Computed values

r2SCAN+SOC gives the (10-10) facet of Mg4AuZn3 in R-3m (t_film = 6.6 Å) a computed VBM–CBM gap of 0.00 eV.
HISS+SOC predicts that the (0001) facet of Au2Ga2Sb in P6_3/mmc (t_film = 19.2 Å) has a computed VBM–CBM gap of 0.00 eV.
HSE06 hybrid DFT predicts that the (010) facet of NiGeP3 in Cc (t_film = 10.6 Å) has a computed VBM–CBM gap of 0.00 eV.
GW (G0W0@r2SCAN) gives the (11-20) facet of KBiSTe in R3m (t_film = 6.4 Å) a computed VBM–CBM gap of 2.70 eV.